AlB2-type TiB2 [P6/mmm], (10-11) surface, 6.1 Å film by hybrid DFT (HSE06) => near-Fermi-level density of states (DOS, window half-width ≈ 0.2 eV) 0.246 states/eV per atom
Ti2VSi2 [P4/mbm, tetragonal], (100) slab, film thickness 6.4 Å by PBEsol+SOC => near-Fermi-level density of states (DOS, window half-width ≈ 0.2 eV) 0.925 states/eV per atom, maximum atom-resolved spin moment 1.097 Bohr magnetons, largest orbital moment magnitude on any atom 0.024 Bohr magnetons
Mg2Au4AgAl [R-3m, rhombohedral], (11-20) slab, film thickness 11.4 Å by hybrid DFT (HSE06) => near-Fermi-level density of states (DOS, window half-width ≈ 0.2 eV) 0.263 states/eV per atom
Co3PtNi2 [P3m1, trigonal], (11-20) slab, film thickness 5.1 Å by DFT-PBEsol => near-Fermi-level density of states (DOS, window half-width ≈ 0.2 eV) 1.270 states/eV per atom, spin polarization near the Fermi level -70.63 %, maximum atom-resolved spin moment 1.980 Bohr magnetons
CoPt2Ni2 [R3m, rhombohedral] by DFT (r2SCAN) => near-Fermi-level density of states (DOS, window half-width ≈ 0.2 eV) 0.934 states/eV per atom, spin polarization near the Fermi level -64.06 %, maximum atom-resolved spin moment 2.120 Bohr magnetons
AgAl5 [P-3m1, trigonal], (10-10) slab, film thickness 7.4 Å by mBEEF (remark: doubtful) => near-Fermi-level density of states (DOS, window half-width ≈ 0.2 eV) 0.329 states/eV per atom
CrGeO4 [I41md], (100) surface, 9.3 Å film by DFT (LDA) => near-Fermi-level density of states (DOS, window half-width ≈ 0.2 eV) 0.399 states/eV per atom, spin polarization near the Fermi level 99.94 %, maximum atom-resolved spin moment 2.447 Bohr magnetons
WIr2In [P4/mmm, tetragonal], (110) slab, film thickness 4.0 Å by DFT (r2SCAN) => near-Fermi-level density of states (DOS, window half-width ≈ 0.2 eV) 0.842 states/eV per atom